The ligand transfer F* + Zn(C2H5)2 → C2H5* + ZnF(C2H5), which hands C2H5 to a top Al atom (originally bonded to 2 O and 2 F) on amorphous Al2O3 with 7.2 F per nm² (1.11 nm² cell) was studied in ωB97M-V//r²SCAN+rVV10 (remark: not checked against measurements; one patch of a glass that a learned potential made; the surface is metastable, as it has a lower form), where its ΔE_ads before reaction (negative if bound) equals -0.85 eV, its reaction energy from the separated reactants to the separated products equals 0.61 eV, its reaction energy to the adsorbed products, referenced to the separated reactants, excluding desorption equals -0.54 eV and its E_des of the gaseous product equals 1.15 eV.
NH2 adsorbed on bare GaSb(110) (coverage 0.63 per nm², intact) was studied in r²SCAN+rVV10, where its net atoms-in-molecules (Bader) charge on the adsorbate equals -0.53 e, its vacuum level shift upon adsorption equals -0.10 eV and its absolute Hirshfeld spin moment of the adsorbate equals 0.04 μB.
Within r²SCAN ΔSCF on r²SCAN+rVV10 geometries, a C atom (bonded to H, 2 C and Mg; one of 6 alike) of intact adsorbed MgCp2 on bare TiN (100) substrate (adsorbed at a surface density of 0.86 × 10¹⁴ per cm²) (remark: not checked against measurements; partly dissociated, with a bond stretched by over 18%) is found to have an initial-state part of the C 1s shift (relative to C bonded to H, 2 C and Mg in gaseous MgCp2, after adding the adsorbate-free surface's work function) of 0.07 eV.
a 180°-rotated stack of monolayer MgCl2 on monolayer HfS2 with AbC CbA registry (sites labeled bottom to top, uppercase for anions and lowercase for cations, strained to the same lattice parameter) was studied in HSE06-D3(BJ) on r²SCAN+rVV10 geometries (remark: not checked against measurements; sensitive to the layer spacing, which this method didn't relax), where its stacking energy ΔE_stack relative to the AbC AcB registry equals 75.77 meV per unit cell.
Cu_Y in cubic Y2O3 (Ia-3) (Y site in a shell of 6 O, mean radius 2.28 Å, charge states +1 and 0 with net moments of 1 μB and 2 μB respectively, the +1 state being metastable) was studied in HISS (remark: may be a broken-symmetry spin state), where its configuration-coordinate difference ΔQ between the q = +1 and q = 0 equilibrium geometries equals 3.78 amu^½ Å and its maximum atomic displacement between charge states +1 and 0 equals 0.38 Å.
Within RPBE//rev-vdW-DF2, the reaction Ru(hfac)2(CO)2* → Ru(hfac)(CO)2* + hfac* on Ru(0001) precovered with 5.0 O per nm² (1.59 nm² cell, hfac: hexafluoroacetylacetonate) (remark: the barrier may be too high, as the path starts above the reactants' lowest state; any barrier to entering the layer is left out; DFT didn't follow the whole path) is found to have a TS energy vs. gas-phase reactant of 2.63 eV.
(V_S + N) near the interface of monolayer WS2 with an overlying amorphous HfO2 film (1.5 Å from interface 1 in monolayer WS2) was studied in r²SCAN+rVV10 (remark: one site in one model; not checked against measurements), where its ΔE of passivation with a N2 molecular reference at EF = E_midgap(1L WS2), negative = exothermic equals -1.89 eV and its passivation reaction energy (negative if exothermic) from NH3, releasing 3/2 H2 (Fermi level at mid-gap of monolayer WS2) equals -0.89 eV.
CH2OH adsorbed on the (211) face of rhodium already covered with 1.7 cyclopentadienyl ligands per square nanometer (simulation cell of 1.78 nm² in the surface plane) was studied in rev-vdW-DF2 (remark: the search may have missed a lower arrangement of the layer), where its shortest C–Rh bond length between adsorbate and surface equals 2.04 Å, its shortest O–Rh bond length between adsorbate and surface equals 2.26 Å, its d_C–H of the adsorbed species equals 1.10 Å, its d_C–O of the adsorbed species equals 1.45 Å and its d_O–H of the adsorbed species equals 0.99 Å.
La on Hf's site next to Nb on Hf's site in monoclinic HfO2 (P21/c) (charge +1, spin 1/2, about C1 symmetry, nucleus: Hf with 7 O at 2.03 to 2.28 Å, 2.21 Å from the atom with the most spin) was studied in PBEsol on HSE06 geometries (remark: the isotropic part lacks core polarization), where its ¹⁷⁷Hf isotropic hyperfine parameter a_iso equals -0.40 MHz and its ¹⁷⁷Hf dipolar HFC A_dip (A∥ = A_iso + 2A_dip) equals 3.01 MHz.
Mo_i in GaN (charge +3, spin 3/2, about Cs symmetry, nucleus: Ga with 4 N at 1.81 to 2.07 Å and 1 Mo at 2.44 Å, 2.44 Å from the atom with the most spin, mean of 2 alike) was studied in PBEsol on HSE06 geometries, where its ⁶⁹Ga quadrupolar coupling constant CQ equals -63.5 MHz and its spin density integrated over the atom's Voronoi cell equals 0.036 electrons.
Within rev-vdW-DF2, H2* on NiSi2(111) (Si-terminated) with 13.0 Ni per nm² pre-adsorbed (simulation cell of 1.15 nm² in the surface plane) (remark: this method missed its lab check on clean surfaces; it binds differently on the clean surface) is found to have a ΔΔE_ads vs. clean surface (positive = weaker binding) of -0.46 eV.
Within HSE06, interstitial Ga near the interface of a-SiO2 on a-InGaZnO4 (interface model 2) (on the a-SiO2 side, 2.3 Å from interface 2, bonds to O: 4 at charge +3, 1 at charge +1) (remark: one site in one model; its depth differs with its charge) is found to have a total spin magnetisation in charge state +3 of 0.00 μB, a shortest bond length of the Ga atom, to O, charge state +3 of 1.806 Å and a net atomic charge on the Ga atom from IAO population analysis, charge state +3 of 1.15 e.
An O atom (bonded to 1 Ti at 1.98 Å and 2 Hf at 2.12 Å; 2.4 Å from the defect's centre; 1.9 Å into the monoclinic HfO2(010) from the electrode's outer plane) at an O vacancy (4.1 Å into the monoclinic HfO2(010) from the electrode's outer plane) in a stack of metal-insulator-metal stack of monoclinic (010) HfO2 with (001) TiN electrodes and an additional oxygen dose of 7.5 × 10¹⁴ atoms/cm² was studied in r²SCAN ΔSCF (remark: atoms' shifts narrowly missed their lab check; one small model of the interface; includes a wider rearrangement of the stack; atoms move off their sites; the defect has rebonded away from its first site; a lower structure may be missing; the oxide's binding energies are probably too high), where its O 1s core-electron binding energy (CEBE) from the Fermi level, with one-line calibration to experiment equals 530.45 eV.
Within rev-vdW-DF2, the reaction SiH2Cl2* → SiH2Cl* + Cl* on Si-terminated CoSi2(111) precovered with 0.7 iPr-dad per nm² (1.49 nm² cell, iPr-dad: 1,4-diisopropyl-1,4-diazabutadiene) is found to have a stretched Si-Cl bond length in the TS geometry (bond breaking) of 2.30 Å, an imaginary frequency of the transition state (magnitude, rigid slab) of 104 cm^-1, a net atomic Bader charges summed over the adsorbate in the transition state of -0.37 e and a ZPE(TS) − ZPE(reactant state) of -0.04 eV.
Within r²SCAN-D4/SMD//B3LYP-D4, aqueous-phase scission of the silicon–nitrogen bond in Si(CH3)(OH)2-NHSiH3 (a molecular model for SiCN) by the H2PO4⁻ ion (3 additional explicit H₂O, etchant at 1 mol L⁻¹, associative reaction path) (remark: this method missed its lab check) is found to have a Gibbs energy change ΔG for forming the prereaction complex from the separated reactants at 25 °C of 2.8 kJ/mol, a ΔG‡(TS1) vs. separated reactants (Si–O formation, 25 °C) of 56.5 kJ/mol, a ΔG of the adduct intermediate with respect to the separate reactants at 25 °C of 14.8 kJ/mol, a ΔG_TS2 relative to the free reactants (Si-N breaking, T = 25 °C) of 18.7 kJ/mol and a G_rel of the product complex (25 °C, reference: infinitely separated reactants) of -23.7 kJ/mol.
Mg_Si-C_N in beta-Si3N4 (charge-state-specific ground-state geometry) was studied in r²SCAN (remark: the pair may not be bound; the supercell may bias an open shell's anisotropy; not checked against measurements), where its change in formation energy per unit tensile biaxial strain in the (001) plane for charge state -2 with the Fermi level at the valence band maximum equals -263 meV/%, its strain derivative of the defect formation energy for uniaxial stress along [100] (tensile strain positive), charge state -2, EF at the VBM, minimum over defect orientations equals -117 meV/% and its maximum strain derivative of the defect formation energy over orientations, uniaxial tension along [100], charge state -2, Fermi level at the VBM equals -38 meV/%.